Relaxed structures from a DFT study of H2 adsorbed on Mo(110) precovered with 2.3 (EtCp) per nm²

They can include metastable forms and reference structures, such as a clean host or a free molecule. Learned potentials proposed many of the starting structures, and made any amorphous part.

A slab (C28H38Mo100), relaxed in rev-vdW-DF2 with the first 50 atoms held:
166
Lattice="13.6343 0 0 -4.5448 12.8545 0 0 0 25" pbc="T T F"
Mo 0 0 6
Mo 2.727 0 6
Mo 5.454 0 6
Mo 8.181 0 6
Mo 10.907 0 6
Mo -0.909 2.571 6
Mo 1.818 2.571 6
Mo 4.545 2.571 6
Mo 7.272 2.571 6
Mo 9.998 2.571 6
Mo -1.818 5.142 6
Mo 0.909 5.142 6
Mo 3.636 5.142 6
Mo 6.363 5.142 6
Mo 9.089 5.142 6
Mo -2.727 7.713 6
Mo 0 7.713 6
Mo 2.727 7.713 6
Mo 5.454 7.713 6
Mo 8.181 7.713 6
Mo -3.636 10.284 6
Mo -0.909 10.284 6
Mo 1.818 10.284 6
Mo 4.545 10.284 6
Mo 7.272 10.284 6
Mo 0.909 1.286 8.226
Mo 3.636 1.286 8.226
Mo 6.363 1.286 8.226
Mo 9.089 1.286 8.226
Mo 11.816 1.286 8.226
Mo 0 3.856 8.226
Mo 2.727 3.856 8.226
Mo 5.454 3.856 8.226
Mo 8.181 3.856 8.226
Mo 10.907 3.856 8.226
Mo -0.909 6.427 8.226
Mo 1.818 6.427 8.226
Mo 4.545 6.427 8.226
Mo 7.272 6.427 8.226
Mo 9.999 6.427 8.226
Mo -1.818 8.998 8.226
Mo 0.909 8.998 8.226
Mo 3.636 8.998 8.226
Mo 6.363 8.998 8.226
Mo 9.089 8.998 8.226
Mo -2.727 11.569 8.226
Mo 0 11.569 8.226
Mo 2.727 11.569 8.226
Mo 5.454 11.569 8.226
Mo 8.181 11.569 8.226
Mo 2.744 0.013 10.445
Mo 10.908 0.01 10.443
Mo 1.82 2.587 10.45
Mo 4.56 2.561 10.408
Mo -1.802 5.127 10.422
Mo 6.397 5.141 10.443
Mo 0.906 5.152 10.441
Mo 0.009 7.717 10.445
Mo 2.718 7.692 10.427
Mo 8.165 7.742 10.444
Mo 4.52 10.271 10.444
Mo 9.997 10.268 10.434
Mo 7.262 2.571 10.467
Mo 9.977 2.589 10.475
Mo 12.723 2.561 10.468
Mo 3.664 5.131 10.458
Mo 9.106 5.152 10.454
Mo -2.699 7.702 10.467
Mo 5.447 7.706 10.455
Mo -0.921 10.301 10.466
Mo 1.795 10.285 10.466
Mo 7.245 10.302 10.475
Mo -4.524 12.836 10.465
Mo 0.938 12.847 10.471
Mo 3.658 12.842 10.479
Mo 11.837 1.266 12.535
Mo 1.855 6.416 12.53
Mo 8.179 11.558 12.543
Mo 3.616 1.247 12.594
Mo 6.428 1.297 12.592
Mo 9.143 1.299 12.58
Mo 2.713 3.859 12.569
Mo 4.559 6.424 12.584
Mo 10.031 6.413 12.567
Mo -1.802 8.959 12.573
Mo 0.872 8.979 12.566
Mo 3.652 8.995 12.6
Mo 9.066 8.956 12.583
Mo 0.969 1.267 12.701
Mo 0.063 3.846 12.675
Mo 5.393 3.816 12.65
Mo -0.866 6.405 12.716
Mo 7.25 6.364 12.665
Mo 6.312 9.023 12.718
Mo -2.763 11.517 12.697
Mo 2.717 11.523 12.722
Mo -0.006 11.611 12.715
Mo 5.46 11.597 12.745
Mo 8.226 3.861 12.752
Mo 10.965 3.879 12.753
H 7.608 8.064 13.732
H 10.367 8.133 13.689
C 5.978 5.349 14.532
C 3.725 0.096 14.63
C 2.508 0.992 14.623
C 6.597 3.07 14.556
C 11.137 5.606 14.607
C 4.759 9.228 14.649
C 3.496 10.052 14.639
C 1.335 0.086 14.708
C -0.231 5.078 14.729
C 7.493 5.251 14.668
C 3.93 11.468 14.742
C -1.333 11.559 14.737
C -1.015 3.827 14.8
C 7.843 3.823 14.845
C 5.43 3.972 14.764
C -1.158 6.23 14.836
C 5.883 10.197 14.752
H 6.525 2.027 14.932
C 11.201 4.159 14.884
C -2.777 11.566 14.922
H 10.251 6.169 14.953
C 5.367 11.546 14.966
H 0.382 0.41 15.148
H 9.903 1.518 15.072
H 2.582 4.106 15.05
H 5.459 6.152 15.079
H 0.474 8.604 15.101
H 0.759 5.143 15.18
H 2.649 9.706 15.24
H 6.829 9.926 15.229
H -0.735 10.754 15.179
H 3.272 12.243 15.156
H 4.577 0.392 15.252
H 2.524 1.886 15.251
H -0.62 2.918 15.259
H 8.04 5.985 15.268
H 4.771 8.33 15.274
H 10.512 3.642 15.549
H 8.547 3.486 15.608
H -3.255 9.576 15.576
H 9.027 10.699 15.602
H 7.088 12.618 15.657
H -1.826 7.994 15.832
C -3.526 10.616 15.819
C 4.524 3.692 15.939
C 3.187 4.416 15.93
H 3.306 5.51 15.862
C -1.01 7.256 15.941
C 6.027 12.493 15.94
H 4.355 2.603 15.992
C 0.326 7.987 16.011
C 9.906 1.001 16.057
H 1.179 7.291 16.072
H 8.865 0.921 16.406
H 10.449 1.645 16.766
H 2.597 4.188 16.832
H 5.073 3.957 16.867
H -1.187 6.747 16.911
H 0.367 8.654 16.886
H 6.026 12.01 16.939
C -3.267 10.898 17.306
H -2.199 10.782 17.547
H -3.561 11.926 17.571
H 9.797 10.205 17.943

A slab (C28H38Mo100), relaxed in rev-vdW-DF2 with the first 50 atoms held:
166
Lattice="13.6343 0 0 -4.5448 12.8545 0 0 0 25" pbc="T T F"
Mo 0 0 6
Mo 2.727 0 6
Mo 5.454 0 6
Mo 8.181 0 6
Mo 10.907 0 6
Mo -0.909 2.571 6
Mo 1.818 2.571 6
Mo 4.545 2.571 6
Mo 7.272 2.571 6
Mo 9.998 2.571 6
Mo -1.818 5.142 6
Mo 0.909 5.142 6
Mo 3.636 5.142 6
Mo 6.363 5.142 6
Mo 9.089 5.142 6
Mo -2.727 7.713 6
Mo 0 7.713 6
Mo 2.727 7.713 6
Mo 5.454 7.713 6
Mo 8.181 7.713 6
Mo -3.636 10.284 6
Mo -0.909 10.284 6
Mo 1.818 10.284 6
Mo 4.545 10.284 6
Mo 7.272 10.284 6
Mo 0.909 1.286 8.226
Mo 3.636 1.286 8.226
Mo 6.363 1.286 8.226
Mo 9.089 1.286 8.226
Mo 11.816 1.286 8.226
Mo 0 3.856 8.226
Mo 2.727 3.856 8.226
Mo 5.454 3.856 8.226
Mo 8.181 3.856 8.226
Mo 10.907 3.856 8.226
Mo -0.909 6.427 8.226
Mo 1.818 6.427 8.226
Mo 4.545 6.427 8.226
Mo 7.272 6.427 8.226
Mo 9.999 6.427 8.226
Mo -1.818 8.998 8.226
Mo 0.909 8.998 8.226
Mo 3.636 8.998 8.226
Mo 6.363 8.998 8.226
Mo 9.089 8.998 8.226
Mo -2.727 11.569 8.226
Mo 0 11.569 8.226
Mo 2.727 11.569 8.226
Mo 5.454 11.569 8.226
Mo 8.181 11.569 8.226
Mo 2.725 0.013 10.433
Mo 8.193 0.013 10.446
Mo 4.549 2.547 10.44
Mo 1.828 2.578 10.447
Mo 9.993 2.596 10.442
Mo -1.809 5.135 10.429
Mo 0.888 5.146 10.446
Mo 6.344 5.129 10.439
Mo 2.749 7.715 10.449
Mo 8.176 7.704 10.411
Mo 1.806 10.273 10.442
Mo 9.987 10.267 10.443
Mo 10.925 0 10.47
Mo 12.711 2.547 10.455
Mo 7.264 2.572 10.451
Mo 3.625 5.136 10.465
Mo 9.08 5.162 10.458
Mo -2.706 7.692 10.474
Mo 0 7.723 10.484
Mo 5.473 7.707 10.457
Mo -0.923 10.298 10.478
Mo 4.52 10.305 10.46
Mo 7.245 10.293 10.458
Mo -4.533 12.845 10.477
Mo 0.921 12.836 10.481
Mo 3.66 8.987 12.533
Mo 6.328 9.041 12.532
Mo -0.013 11.56 12.546
Mo 0.917 1.304 12.589
Mo 3.617 1.298 12.562
Mo 9.052 1.264 12.591
Mo 2.714 3.831 12.592
Mo 0.062 3.938 12.603
Mo 5.461 3.88 12.628
Mo 8.129 3.886 12.647
Mo 10.84 3.864 12.582
Mo 10.045 6.407 12.557
Mo 0.874 8.979 12.594
Mo 9.086 9.037 12.58
Mo 6.388 1.25 12.674
Mo 11.898 1.415 12.661
Mo 4.596 6.4 12.703
Mo 1.884 6.463 12.652
Mo 7.302 6.471 12.676
Mo -1.907 9.015 12.717
Mo 2.694 11.523 12.72
Mo 8.161 11.528 12.707
Mo -2.717 11.605 12.727
Mo 5.456 11.629 12.707
Mo -0.942 6.404 12.81
H -0.353 1.557 13.967
H 11.18 2.581 13.965
C 1.308 4.837 14.533
C 9.22 0.123 14.63
C 8.003 1.01 14.638
C -0.208 4.941 14.624
C 0.692 7.115 14.637
C 10.167 9.252 14.633
C 8.934 10.118 14.623
C 6.833 0.099 14.733
C 6.47 4.177 14.659
C 7.689 5.017 14.721
C 5.306 5.139 14.658
C -2.312 10.183 14.736
C 9.413 11.521 14.731
C 4.174 11.588 14.745
C 1.842 6.199 14.767
C 5.877 6.513 14.791
C -0.569 6.36 14.915
C 7.316 6.395 14.917
C -2.781 11.549 14.941
C 2.735 11.584 14.947
H 1.817 4.001 15.041
H 0.766 8.144 15.027
H -0.78 4.16 15.138
H 8.646 4.642 15.099
H 4.181 7.842 15.127
H 8.793 12.322 15.148
H 5.876 0.421 15.162
H 10.093 0.44 15.209
H 10.147 8.351 15.249
H 8.08 9.799 15.232
H -1.359 9.881 15.188
H 4.781 10.781 15.171
H 8.036 1.906 15.265
H 6.401 3.294 15.303
H 4.432 4.868 15.26
H 10.311 6.197 15.317
H 7.939 7.146 15.404
H 5.766 8.567 15.382
H 2.666 6.386 15.458
C 5.186 7.636 15.544
H 2.073 0.694 15.645
H 2.412 9.589 15.646
H 0.952 10.583 15.589
H -1.006 12.572 15.569
C 2.027 10.605 15.847
C -2.078 12.536 15.839
C -1.384 6.713 16.139
C 10.905 6.002 16.23
H -1.534 7.806 16.163
H 11.027 4.91 16.299
H -0.784 6.469 17.041
C 5.071 7.346 17.048
H 10.328 6.337 17.105
H 4.472 6.442 17.233
C 2.2 10.945 17.334
C -2.231 12.178 17.325
H 6.065 7.185 17.492
H -1.807 11.184 17.536
H 4.589 8.186 17.571
H 3.264 10.95 17.615
H 1.787 11.94 17.561
H -3.292 12.159 17.617
H 2.831 0.056 17.963
H 1.682 10.209 17.968

A slab (C28H38Mo100), relaxed in rev-vdW-DF2 with the first 50 atoms held:
166
Lattice="13.6343 0 0 -4.5448 12.8545 0 0 0 25" pbc="T T F"
Mo 0 0 6
Mo 2.727 0 6
Mo 5.454 0 6
Mo 8.181 0 6
Mo 10.907 0 6
Mo -0.909 2.571 6
Mo 1.818 2.571 6
Mo 4.545 2.571 6
Mo 7.272 2.571 6
Mo 9.998 2.571 6
Mo -1.818 5.142 6
Mo 0.909 5.142 6
Mo 3.636 5.142 6
Mo 6.363 5.142 6
Mo 9.089 5.142 6
Mo -2.727 7.713 6
Mo 0 7.713 6
Mo 2.727 7.713 6
Mo 5.454 7.713 6
Mo 8.181 7.713 6
Mo -3.636 10.284 6
Mo -0.909 10.284 6
Mo 1.818 10.284 6
Mo 4.545 10.284 6
Mo 7.272 10.284 6
Mo 0.909 1.286 8.226
Mo 3.636 1.286 8.226
Mo 6.363 1.286 8.226
Mo 9.089 1.286 8.226
Mo 11.816 1.286 8.226
Mo 0 3.856 8.226
Mo 2.727 3.856 8.226
Mo 5.454 3.856 8.226
Mo 8.181 3.856 8.226
Mo 10.907 3.856 8.226
Mo -0.909 6.427 8.226
Mo 1.818 6.427 8.226
Mo 4.545 6.427 8.226
Mo 7.272 6.427 8.226
Mo 9.999 6.427 8.226
Mo -1.818 8.998 8.226
Mo 0.909 8.998 8.226
Mo 3.636 8.998 8.226
Mo 6.363 8.998 8.226
Mo 9.089 8.998 8.226
Mo -2.727 11.569 8.226
Mo 0 11.569 8.226
Mo 2.727 11.569 8.226
Mo 5.454 11.569 8.226
Mo 8.181 11.569 8.226
Mo 2.743 0.017 10.447
Mo 10.907 0.005 10.439
Mo 4.555 2.565 10.408
Mo 0.9 5.147 10.449
Mo 6.394 5.143 10.443
Mo 0.009 7.718 10.438
Mo 2.725 7.692 10.421
Mo 4.518 10.271 10.439
Mo 9.992 10.277 10.428
Mo 12.728 2.546 10.451
Mo 1.812 2.587 10.457
Mo 7.258 2.571 10.462
Mo 9.966 2.582 10.453
Mo 3.659 5.132 10.456
Mo 11.81 5.117 10.451
Mo 9.093 5.164 10.461
Mo -2.702 7.704 10.48
Mo 5.453 7.706 10.454
Mo 8.191 7.727 10.472
Mo -0.928 10.301 10.473
Mo 1.795 10.287 10.465
Mo 7.253 10.303 10.473
Mo -4.521 12.833 10.47
Mo 0.934 12.849 10.468
Mo 3.655 12.843 10.477
Mo 11.835 1.263 12.526
Mo 1.871 6.433 12.536
Mo -1.789 9.005 12.534
Mo 0.895 9.011 12.545
Mo 8.182 11.545 12.542
Mo 3.6 1.255 12.598
Mo 6.419 1.302 12.59
Mo 9.134 1.309 12.569
Mo 5.391 3.814 12.639
Mo 2.701 3.876 12.563
Mo 10.95 3.904 12.629
Mo 4.556 6.434 12.585
Mo 9.056 8.929 12.607
Mo 3.656 9 12.603
Mo 0.951 1.282 12.712
Mo -0.017 3.813 12.7
Mo 8.213 3.859 12.726
Mo 7.221 6.337 12.662
Mo -0.807 6.441 12.703
Mo 10.13 6.435 12.732
Mo 6.302 9.032 12.71
Mo -2.754 11.515 12.695
Mo 2.72 11.53 12.724
Mo 0.006 11.634 12.721
Mo 5.456 11.604 12.738
H 7.52 8.038 13.732
H 9.659 7.816 13.953
C 3.727 0.134 14.636
C 2.479 0.988 14.627
C 6.593 3.08 14.559
C 12.073 4.099 14.643
C 6.017 5.373 14.557
C 4.772 9.255 14.65
C 3.503 10.07 14.639
C 1.335 0.043 14.72
C -0.317 4.902 14.723
C 10.94 5.096 14.685
C 7.524 5.245 14.673
C 3.929 11.491 14.736
C -1.285 11.584 14.735
C 7.851 3.811 14.83
C 5.442 4.003 14.762
C -2.061 6.427 14.825
C 5.89 10.232 14.75
H 6.503 2.039 14.936
C -0.631 6.304 14.946
C -2.726 11.539 14.923
H 9.97 1.57 14.99
H 2.63 4.286 15.026
C 5.368 11.579 14.958
H 0.61 4.489 15.136
H 5.521 6.181 15.116
H 0.375 0.341 15.159
H 11.986 3.189 15.247
H 8.105 5.98 15.24
H 2.659 9.721 15.242
H 6.841 9.965 15.218
H -0.662 10.793 15.169
H 3.268 12.261 15.153
H 4.565 0.457 15.263
H 2.468 1.885 15.252
H 10.082 4.859 15.317
H 11.06 7.27 15.287
H 4.792 8.358 15.278
H 1.289 7.114 15.462
H -0.032 8.28 15.519
H 8.584 3.449 15.556
H -3.024 9.525 15.588
H 9.146 10.494 15.555
H 7.094 12.638 15.651
C 0.231 7.234 15.762
C -3.414 10.534 15.809
C 4.525 3.728 15.93
C 3.219 4.508 15.941
H 3.381 5.597 15.947
C 6.026 12.543 15.917
C 9.931 1.069 15.984
H 4.311 2.647 15.953
H 8.877 1.018 16.299
H 10.462 1.719 16.695
H 2.6 4.246 16.814
H 5.083 3.946 16.865
H 5.996 12.09 16.929
C 0.081 6.989 17.271
C -3.233 10.854 17.3
H 0.356 5.955 17.53
H -3.651 11.843 17.544
H -0.959 7.152 17.594
H -2.167 10.864 17.573
H 0.728 7.669 17.847
H 9.895 10.105 17.927

A slab (C28H38Mo100), relaxed in rev-vdW-DF2 with the first 50 atoms held:
166
Lattice="13.6343 0 0 -4.5448 12.8545 0 0 0 25" pbc="T T F"
Mo 0 0 6
Mo 2.727 0 6
Mo 5.454 0 6
Mo 8.181 0 6
Mo 10.907 0 6
Mo -0.909 2.571 6
Mo 1.818 2.571 6
Mo 4.545 2.571 6
Mo 7.272 2.571 6
Mo 9.998 2.571 6
Mo -1.818 5.142 6
Mo 0.909 5.142 6
Mo 3.636 5.142 6
Mo 6.363 5.142 6
Mo 9.089 5.142 6
Mo -2.727 7.713 6
Mo 0 7.713 6
Mo 2.727 7.713 6
Mo 5.454 7.713 6
Mo 8.181 7.713 6
Mo -3.636 10.284 6
Mo -0.909 10.284 6
Mo 1.818 10.284 6
Mo 4.545 10.284 6
Mo 7.272 10.284 6
Mo 0.909 1.286 8.226
Mo 3.636 1.286 8.226
Mo 6.363 1.286 8.226
Mo 9.089 1.286 8.226
Mo 11.816 1.286 8.226
Mo 0 3.856 8.226
Mo 2.727 3.856 8.226
Mo 5.454 3.856 8.226
Mo 8.181 3.856 8.226
Mo 10.907 3.856 8.226
Mo -0.909 6.427 8.226
Mo 1.818 6.427 8.226
Mo 4.545 6.427 8.226
Mo 7.272 6.427 8.226
Mo 9.999 6.427 8.226
Mo -1.818 8.998 8.226
Mo 0.909 8.998 8.226
Mo 3.636 8.998 8.226
Mo 6.363 8.998 8.226
Mo 9.089 8.998 8.226
Mo -2.727 11.569 8.226
Mo 0 11.569 8.226
Mo 2.727 11.569 8.226
Mo 5.454 11.569 8.226
Mo 8.181 11.569 8.226
Mo 2.711 0.032 10.45
Mo 12.728 2.541 10.443
Mo 7.285 2.593 10.443
Mo 0.916 5.136 10.407
Mo 9.11 5.151 10.426
Mo 2.713 7.693 10.447
Mo 8.173 7.701 10.444
Mo -3.614 10.298 10.443
Mo 4.553 10.293 10.425
Mo 0.903 12.846 10.439
Mo 9.071 12.853 10.443
Mo 8.167 0.013 10.476
Mo 1.816 2.59 10.462
Mo 4.567 2.557 10.477
Mo 10.014 2.572 10.457
Mo -1.805 5.129 10.463
Mo 3.653 5.122 10.468
Mo 6.354 5.158 10.464
Mo -0.024 7.714 10.463
Mo 5.43 7.723 10.472
Mo 10.888 7.723 10.463
Mo -0.889 10.279 10.458
Mo 1.839 10.268 10.471
Mo 7.287 10.263 10.471
Mo 6.356 12.846 10.469
Mo 7.25 6.436 12.541
Mo 10.007 6.374 12.548
Mo 6.346 8.993 12.541
Mo 0.024 11.548 12.541
Mo 2.737 11.565 12.54
Mo 3.632 1.235 12.568
Mo 2.743 3.802 12.589
Mo 8.19 3.825 12.597
Mo 10.921 3.828 12.591
Mo 0.016 3.943 12.644
Mo -0.947 6.46 12.572
Mo 1.831 6.466 12.588
Mo -2.739 11.521 12.605
Mo 5.47 11.582 12.553
Mo 0.927 1.278 12.714
Mo 6.342 1.256 12.728
Mo 9.072 1.313 12.711
Mo 11.86 1.323 12.664
Mo 5.495 3.862 12.722
Mo 4.492 6.4 12.718
Mo 9.062 8.941 12.72
Mo -1.831 9.024 12.723
Mo 0.918 8.961 12.717
Mo 3.671 9.036 12.711
Mo 8.219 11.517 12.67
C 12.422 2.861 14.53
C 1.146 3.062 14.529
C 13.036 1.471 14.648
C 8.33 2.706 14.641
C 7.115 3.599 14.632
C 2.927 6.712 14.632
C 1.705 7.6 14.627
C -2.628 10.357 14.639
C -3.84 11.247 14.636
C 7.814 1.312 14.726
C 5.939 2.697 14.733
C 4.094 7.623 14.732
C -3.147 8.964 14.742
C 2.209 8.993 14.727
C 8.617 10.352 14.699
C 0.868 1.635 14.812
C -0.1 3.849 14.754
C 6.367 1.319 14.945
H 2.103 3.484 14.907
C 3.652 8.996 14.927
C 9.041 8.975 14.935
H 3.722 0.276 14.997
H 11.499 3.071 15.094
H -1.284 6.416 15.102
H 7.664 10.684 15.13
H 8.409 0.511 15.182
H 12.538 0.696 15.24
H 4.987 3.038 15.157
H 7.147 4.511 15.236
H 9.001 6.158 15.158
H 0.853 7.307 15.246
H 5.045 7.297 15.168
H -2.548 8.161 15.178
H 1.605 9.796 15.166
H 9.171 3.003 15.276
H 2.907 5.812 15.256
H -1.778 10.658 15.261
H -3.821 12.132 15.273
H 7.226 7.987 15.489
H 1.446 1.079 15.554
H 5.444 9.982 15.566
H 4.009 11.004 15.583
H 1.442 12.184 15.639
C 4.367 9.984 15.813
C 5.703 0.363 15.909
C -0.122 4.777 15.944
C 8.258 8.082 15.873
C 4.186 0.477 15.989
H 11.379 5.222 15.977
H 0.83 5.332 15.967
C -1.29 5.747 15.99
C 8.853 6.703 16.114
H 3.867 1.478 16.318
H 9.826 6.772 16.619
H 8.19 6.094 16.747
H -0.775 12.599 16.697
H 5.197 5.074 16.755
H 8.177 8.605 16.848
H 6.125 0.549 16.918
H -0.133 4.157 16.865
H -1.253 6.381 16.89
C 4.17 9.678 17.305
H 4.883 5.387 17.363
H 4.558 8.679 17.554
H 3.103 9.702 17.573
H 4.696 10.415 17.931

A slab (C28H38Mo100), relaxed in rev-vdW-DF2 with the first 50 atoms held:
166
Lattice="13.6343 0 0 -4.5448 12.8545 0 0 0 25" pbc="T T F"
Mo 0 0 6
Mo 2.727 0 6
Mo 5.454 0 6
Mo 8.181 0 6
Mo 10.907 0 6
Mo -0.909 2.571 6
Mo 1.818 2.571 6
Mo 4.545 2.571 6
Mo 7.272 2.571 6
Mo 9.998 2.571 6
Mo -1.818 5.142 6
Mo 0.909 5.142 6
Mo 3.636 5.142 6
Mo 6.363 5.142 6
Mo 9.089 5.142 6
Mo -2.727 7.713 6
Mo 0 7.713 6
Mo 2.727 7.713 6
Mo 5.454 7.713 6
Mo 8.181 7.713 6
Mo -3.636 10.284 6
Mo -0.909 10.284 6
Mo 1.818 10.284 6
Mo 4.545 10.284 6
Mo 7.272 10.284 6
Mo 0.909 1.286 8.226
Mo 3.636 1.286 8.226
Mo 6.363 1.286 8.226
Mo 9.089 1.286 8.226
Mo 11.816 1.286 8.226
Mo 0 3.856 8.226
Mo 2.727 3.856 8.226
Mo 5.454 3.856 8.226
Mo 8.181 3.856 8.226
Mo 10.907 3.856 8.226
Mo -0.909 6.427 8.226
Mo 1.818 6.427 8.226
Mo 4.545 6.427 8.226
Mo 7.272 6.427 8.226
Mo 9.999 6.427 8.226
Mo -1.818 8.998 8.226
Mo 0.909 8.998 8.226
Mo 3.636 8.998 8.226
Mo 6.363 8.998 8.226
Mo 9.089 8.998 8.226
Mo -2.727 11.569 8.226
Mo 0 11.569 8.226
Mo 2.727 11.569 8.226
Mo 5.454 11.569 8.226
Mo 8.181 11.569 8.226
Mo 12.721 2.563 10.416
Mo 0.929 5.134 10.448
Mo 6.373 5.138 10.408
Mo -2.727 7.729 10.447
Mo 8.212 7.718 10.443
Mo 1.826 10.296 10.444
Mo 4.543 10.258 10.422
Mo -1.827 12.849 10.423
Mo 6.346 12.832 10.441
Mo 5.434 0.021 10.471
Mo 8.161 0.003 10.462
Mo 13.613 0.01 10.48
Mo 1.833 2.562 10.475
Mo 4.558 2.594 10.454
Mo 7.295 2.564 10.466
Mo 10.018 2.553 10.479
Mo 9.072 5.135 10.462
Mo 11.794 5.135 10.458
Mo 3.627 5.164 10.467
Mo -0.008 7.691 10.451
Mo 2.713 7.728 10.46
Mo 5.473 7.703 10.464
Mo -3.63 10.293 10.467
Mo -0.888 10.28 10.467
Mo 7.278 10.268 10.455
Mo 0.917 1.266 12.547
Mo 3.694 9.004 12.546
Mo -0.008 11.592 12.535
Mo 2.713 11.593 12.537
Mo 0.03 3.827 12.579
Mo 5.427 3.834 12.595
Mo 8.243 3.859 12.595
Mo 10.944 3.875 12.569
Mo 7.203 6.383 12.649
Mo -0.857 6.472 12.621
Mo 4.503 6.454 12.57
Mo 6.395 8.99 12.593
Mo -2.741 11.552 12.553
Mo 5.478 11.559 12.582
Mo 3.61 1.243 12.713
Mo 9.099 1.248 12.715
Mo 6.371 1.345 12.715
Mo 11.827 1.306 12.745
Mo 2.778 3.871 12.728
Mo 1.799 6.449 12.712
Mo 10.019 6.407 12.711
Mo 9.07 8.947 12.662
Mo -1.758 8.987 12.674
Mo 0.957 9.06 12.703
Mo 8.148 11.576 12.714
H -0.529 4.149 14.318
H 0.322 3.899 14.424
C 8.43 5.624 14.533
C 7.819 7.91 14.532
C 5.574 2.719 14.633
C 4.324 3.568 14.633
C 0.287 6.814 14.637
C -0.956 7.664 14.633
C 9.334 7.803 14.647
C 6.558 11.761 14.635
C 5.307 12.599 14.622
C 10.299 1.156 14.727
C 5.112 1.313 14.736
C 3.185 2.62 14.741
C 1.427 7.761 14.738
C -0.496 9.07 14.7
C 7.695 12.72 14.729
C 9.678 6.37 14.815
C 7.266 6.529 14.758
C 3.672 1.266 14.937
H 8.357 4.582 14.913
C 0.943 9.119 14.93
C 11.737 1.221 14.971
H 4.453 6.786 15.113
H 7.31 8.707 15.097
H -1.122 9.863 15.126
H 5.742 0.527 15.168
H 9.648 1.929 15.153
H 2.227 2.915 15.181
H 2.389 7.458 15.158
H 9.895 8.536 15.238
H 3.637 9.916 15.205
H 4.452 12.262 15.215
H 8.643 12.428 15.198
H 6.417 3.041 15.255
H 4.314 4.468 15.254
H 0.29 5.925 15.276
H -1.781 7.353 15.277
H 6.56 10.862 15.26
H 11.346 3.935 15.382
H 1.404 11.166 15.386
H 1.901 0.256 15.591
H 10.395 6.019 15.562
H -1.206 12.094 15.552
C 2.983 0.252 15.814
H -0.241 2.34 15.764
C 1.561 10.166 15.831
C 6.387 6.234 15.948
C 12.349 2.106 16.033
H 6.184 5.15 15.967
C 5.081 7.007 16.003
H 5.251 8.093 16.003
C 3.038 9.959 16.137
C 11.57 3.388 16.317
H 3.202 9.025 16.692
H 3.432 10.785 16.748
H 10.611 3.176 16.814
H 0.998 10.163 16.787
H 6.97 6.447 16.869
H 4.497 6.749 16.901
H 12.405 1.517 16.971
H 12.143 4.065 16.969
C 3.218 0.519 17.307
H 4.292 0.482 17.548
H 2.843 1.514 17.592
H -1.841 12.624 17.927
